With LDA, we obtain for a (100) slab of Nb2S in P4/nmm, tetragonal (slab thickness = 6.7 Å) a workfunction of 4.00 eV.
Calculations on a neutral gallium antisite on the tellurium site (Ga_Te) (next to 6 Ga) in ordered In0.5Ga0.5S0.25Te0.75 in R3m, rhombohedral (supercell size: 32 atoms) with HSE06 yield a DOS near EF (about ±0.4 eV) of 0.306 states/eV per atom.
Calculations on the (110) surface of Pd8Cu in I4/mmm (11.5 Å film) with EAM (force field) yield a surface energy per unit area of 1.67 J/m2.
With r2SCAN+D4, we obtain for GaZnBa in P63/mmc, hexagonal a DOS near EF (about ±0.4 eV) of 0.788 states/eV per atom.
With LDA, we obtain for Au substituting for Al in gamma′-Ni3Al in Pm-3m (1 in 8) a DOS near EF (about ±0.4 eV) of 1.175 states/eV per atom, an electron spin polarization in an energy window around EF of -18.00 % and a maximum site-projected spin moment of 0.216 Bohr magnetons.
Calculations on palladium substituting for copper (Pd_Cu) in CuLaO3 in Imma, orthorhombic (1/8 substitution) with r2SCAN yield a substitutional energy of 0.35 eV.
Calculations on triiron silicide in P63/mmc, hexagonal with vdW-DF-C09 yield a net spin moment of 1.11 Bohr magnetons per atom. Experimentally, Fe3Si (D0_3 (AlFe3 type), Fm-3m) has a saturation moment per atom of 1.21 μB (6.5 K).
Calculations on a (100) slab of CoZrSi3 in Cmmm, orthorhombic (slab thickness = 3.8 Å) with PBEsol yield a workfunction of 4.65 eV.
With AK13, we obtain for AgCuSc2O4 in C2/m, monoclinic a computed Eg of 2.62 eV.
Calculations on a 2D sheet of NiMn2O8 in P-3, trigonal (1 layer thick) with LDA yield a maximum site-projected spin moment of 1.248 Bohr magnetons.
With PBEsol, we obtain for the neutral scandium vacancy (V_Sc) (site 2 of 3) in Al4AuSc5 in P4/mmm, tetragonal (supercell size: 40 atoms) a DOS near EF (about ±0.4 eV) of 0.653 states/eV per atom.
With r2SCAN+SOC, we obtain for the (110) surface of Ba2Sr8Mg in C2/m (18.2 Å film) a workfunction of 2.38 eV.